Compound, Symmetry, Method, Remark, CBM effective mass [m_e]
cubic CsPd₂H, #227, mBEEF, -, 0.49
K2H2Te, C2/c, PBEsol+SOC, doubtful, 0.48
orthorhombic Mg₃BeC₈, #71, r²SCAN+rVV10, -, 0.41
tetragonal BaMgAsBr, #129, r²SCAN+SOC, -, 0.34
trigonal KYTe₂, #164, DFT (r2SCAN), -, 0.60
SrCa5Te6, C2/m, HSE12+SOC, doubtful, 0.34
hexagonal AuCuAl₂O₄, #187, LAK, -, 0.75
cubic BaSrZrPdO₆, #216, r²SCAN+D3(BJ), doubtful, 0.38
rhombohedral Mg₃NbSbO₈, #160, DFT (LDA), -, 0.37
Al2Si2SO5, Cm, DFT (PBEsol), doubtful, 1.27
Pb4SSe2Te, P-4m2, hybrid DFT (HSE06), doubtful, 0.53
orthorhombic BaSr₂S₃, #71, DFT (PBEsol), -, 0.49
tetragonal magnesium boron nitride, #123, rMGGAC, -, 0.32
orthorhombic CsLiCdTeSe, #20, DFT (LDA), -, 0.16
rhombohedral CaAl₂ZrO₆, #146, DFT (LDA), doubtful, 1.99
tetragonal BaLuO₂Cl, #99, DFT (PBEsol), -, 0.41
Ag2InGaF6, C2/m, hybrid DFT (HSE06), -, 0.77
KIn2F7, Cmmm, DFT (PBEsol), -, 0.47
TiSiO4, I-4m2, PBEsol+U, doubtful, 5.19
trigonal ZnGa₂GeO₆, #164, HLE17, doubtful: the gap is so narrow that the bands may be inverted, 0.43
triclinic Ag₂GaBSSe₃, #1, DFT (r2SCAN), -, 0.16
rhombohedral KRb₂ScCl₆, #148, DFT (PBEsol), doubtful, 3.38
trigonal Na₃H₂F, #164, DFT (PBEsol), -, 0.51
cubic TaRuAs, #216, DFT (LDA), -, 0.22
hexagonal ScSeH, #187, DFT (r2SCAN), -, 0.29
rhombohedral barium orthothiophosphate, #166, HLE16, -, 0.48
Sr2Se3S3, P1, DFT (r2SCAN), -, 0.57
rhombohedral CaAgSeCl, #166, mBJ, -, 0.62
BaSnSSe, Pmm2, TASK, -, 0.35
orthorhombic RbKLiTiOF₅, #44, v2-sregTM, doubtful, 8.95
monoclinic ScInAl₂N₄, #10, OFR2, doubtful, 0.57
orthorhombic SrYAgSe₃, #63, r²SCAN+D3(BJ)-ATM, -, 0.70